Computed values

| compound | space group | functional | result |
|---|---|---|---|
| MnNi5Te | P4/mmm | r2SCAN | lightness (L*) 84; a* value -1; b* coordinate in CIELAB colour space 7; CIELAB chroma C* 7 |
| Hg$_{3}$Tl$_{6}$SeS$_{2}$ | C2/m, #12 | r²SCAN+rVV10 | ħω_p (intraband, unscreened) 2.71 eV; lowest bare plasma energy over all polarisations 2.57 eV; ħω of the lowest plasmon 10.17 eV; solar absorptivity of the opaque material 59 %; visible light transmittance of a 10 nm film 29 %; width of the hyperbolic frequency range 0.00 eV |
| rhombohedral K₂RbSbCl₆ | R3, #146 | r²SCAN+rVV10 | m*$_{DOS}$ (electrons) 4.4 m_e; effective density of states in the conduction band at 300 K 2.3e+20 cm^-3; energy separation to the next conduction band 0.06 eV; effective hole mass 12 m_e; density of states effective mass of holes 10 m_e; effective density of states in the valence band at 300 K 8.2e+20 cm^-3 |
| Sc-Ni-Ga compound Sc$_{6}$Ni$_{2}$Ga | Immm, #71 | r2SCAN | nearest-neighbour Ni–Ni distance 2.33 angstrom; shortest Sc–Ni distance 2.53 angstrom; shortest Sc–Ga distance 2.80 angstrom |
| Sc-Ta-Ir compound Sc$_{5}$TaIr$_{6}$ | Immm, #71 | r2SCAN | PDOS(E$_{F}$) of scandium 3d orbitals per eV per atom of Sc 0.21; PDOS(E$_{F}$) of tantalum 5d orbitals per eV per atom of Ta 0.41; PDOS(E$_{F}$) of iridium 5d orbitals per eV per atom of Ir 0.20 |
| Ca-Sn-Bi compound Ca$_{2}$SnBi$_{2}$ | P6$_{3}$/mmc, #194 | r²SCAN+rVV10 | per-atom electron population of the occupied Sn(5s) states 1.7; Sn 5s-band center vs. E$_{F}$ (occupied states) -7.06 eV; per-atom electron population of the occupied Sn(5p) states 2.7; per-atom electron population of the occupied Bi(6s) states 1.8; Bi 6s-band center vs. E$_{F}$ (occupied states) -10.88 eV; per-atom electron population of the occupied Bi(6p) states 4.2 |
| monoclinic IrNa₄SbO₆ | C2, #5 | HSE06 | theoretical band gap 2.86 eV |
| SrTh(PO$_{4}$)$_{2}$ | C2, #5 | r2SCAN | electron band mass 17.00 m_e |